Computed values

cubic ZrNi2Zn [No. 225]; r²SCAN; volume 13.8 Å³/atom